Calculated properties

## gaseous CH3CHFCH3, name: 2-fluoropropane
r2SCAN-D4//ωB97X-D3(BJ) results
adiabatic IP: 10.48 eV

## gaseous AlCl(OCH2CF3), name: chloro(2,2,2-trifluoroethoxo)aluminium
ωB97M-V//ωB97X-D3(BJ) results
remark: not checked against measurements
adiabatic ionization potential with rearrangement of the cation: 6.51 eV

## gaseous SeO2, name: selenium dioxide
r2SCAN-D4//ωB97X-D3(BJ) results
remark: not checked against measurements
adiabatic IP: 11.48 eV
EA (vertical): 1.60 eV
first VDE of the corresponding monoanion: 2.00 eV

## gaseous WCl4(OiPr), name: tetrachloro(isopropoxo)tungsten
ωB97M-V//ωB97X-D3(BJ) results
remark: not checked against measurements
adiabatic IP: 8.08 eV